formula	space group	case	method	remark	result
W₃VSe₈	No. 187	under biaxial strain of +0.8% in the (101̄0) plane	MS0	-	largest spin moment on one atom 1.132 μB
ZnMn₂SnO₆	No. 146	FM	PBEsol	-	shear modulus (Hill average) 48.47 GPa; Young's modulus (Hill average) 133.2 GPa; elastic constant C11 288.9 GPa; elastic constant C12 174.1 GPa; elastic constant C13 118.1 GPa; elastic constant C33 227.7 GPa
spinel CoFe₂O₄	-	at a pressure of 3 GPa	r2SCAN	-	largest spin moment on one atom 4.129 μB
monoclinic SrAl₂O₄	-	under biaxial strain of -1% in the (010) plane	r2SCAN	-	median energy of the optical transitions 11.86 eV; energy relative to the unstrained cell 1.581 meV/atom; mean in-plane stress, positive in tension -1.621 GPa
Ba7Al3O2	Cmmm	-	PBEsol	without LO-TO splitting	highest zone-center phonon frequency 260 cm-1
WCrNi₆	No. 25	+2% strain along [010], no Poisson relaxation	PBEsol	-	mean distance to the nearest neighbour 2.478 Å; shortest distance from Cr to its first shell of neighbours 2.475 Å; longest distance from Cr to its first shell of neighbours 2.524 Å
Cr₄SnS₈	No. 216	two-up, two-down spin sequence	HSE06	-	net magnetic moment 0.00 μB/atom
RuFeZn4	Pmmm	-	SevenNet-0 (machine-learned potential)	-	volume 14.0 Å³/atom
MoNi₂Ga	No. 123	-	PET-OMat-S (machine-learned potential)	-	lowest optical phonon at the zone centre (negative if imaginary) 132.3 cm⁻¹
W₂Ru₇Co	No. 156	[11̄00]–[0001] shear strain: +2.25%	PBEsol	-	net magnetic moment 0.04 μB/atom
Cu₂HgPbS₂Se₂	No. 42	-	r2SCAN	-	density of states within about 0.2 eV of the Fermi level 0.251 states/eV per atom
C4H11NO2Te	Pmn21	-	r²SCAN+rVV10	-	mean electron effective mass 0.97 m_e